Calculated properties

NiCuIn4 [P4/mmm], on the lattice of NiAgIn4
functional: PBEsol
density of states within about 0.2 eV of the Fermi energy: 0.404 states/eV per atom

TaWRu₄ [Cmmm]
functional: AM05
density of states within about 0.2 eV of the Fermi energy: 1.113 states/eV per atom

AgCu₈ [I4/mmm], under biaxial strain of +0.8% in the (001) plane
functional: BEEF-vdW
remark: doubtful: the k-mesh, or the interpolation on it, may be too coarse
density of states within about 0.2 eV of the Fermi energy: 0.298 states/eV per atom

La₂PdSi₃ [Pmm2], (001) biaxial strain, ε∥ = +3%, ε⊥ = 0
functional: r2SCAN+SOC
density of states within about 0.2 eV of the Fermi energy: 0.406 states/eV per atom

TiV₂Si₆ [C222]
functional: r2SCAN+SOC
density of states within about 0.2 eV of the Fermi energy: 0.312 states/eV per atom

ordered Sr₀.₅Ca₀.₅Ag [Fm-3m]
functional: LDA
density of states within about 0.2 eV of the Fermi energy: 0.726 states/eV per atom
⟨vF⟩: 5.967 10⁵ m/s

La2AsTe [R-3m], +1% biaxial strain in the (11-20) plane
functional: HSE06
density of states within about 0.2 eV of the Fermi energy: 0.368 states/eV per atom
⟨vF⟩: 6.358 10⁵ m/s
ΔE vs. the undeformed cell: 2.343 meV per atom
average in-plane stress (σxx + σyy)/2 (tensile > 0): 1.160 GPa

InAl₃N₃As [R3m], (0001) biaxial strain, ε∥ = +1.5%, ε⊥ = 0
functional: SCAN
density of states within about 0.2 eV of the Fermi energy: 0.097 states/eV per atom

AlZn₃ [R-3m], under biaxial strain of +1.5% in the (0001) plane
functional: PBEsol
density of states within about 0.2 eV of the Fermi energy: 0.286 states/eV per atom
⟨vF⟩: 13.93 10⁵ m/s

Ti₂Ni₃ [C2/m]
functional: PBEsol
density of states within about 0.2 eV of the Fermi energy: 0.946 states/eV per atom
G_VRH: 55.73 GPa
Young's modulus (Voigt–Reuss–Hill average): 151.7 GPa
Poisson's ratio (Voigt–Reuss–Hill average): 0.361
longitudinal sound speed in the polycrystalline material: 5.912 km s⁻¹
shear sound speed (polycrystalline): 2.759 km s⁻¹

TaRhCo [P6₃/mmc], under biaxial strain of -1.5% in the (0001) plane
functional: WC
density of states within about 0.2 eV of the Fermi energy: 0.891 states/eV per atom

ScNbB2 [Amm2]
functional: LDA
density of states within about 0.2 eV of the Fermi energy: 0.665 states/eV per atom
⟨vF⟩: 3.175 10⁵ m/s

AgCu₂Al₂ [P3m1]
functional: WC
density of states within about 0.2 eV of the Fermi energy: 0.249 states/eV per atom

TiZr3Mo2C3 [P3m1]
functional: LDA
density of states within about 0.2 eV of the Fermi energy: 1.040 states/eV per atom

TaW₂Ge₆ [C222]
functional: r2SCAN
density of states within about 0.2 eV of the Fermi energy: 0.324 states/eV per atom

A15 Ta
functional: LDA
density of states within about 0.2 eV of the Fermi energy: 1.119 states/eV per atom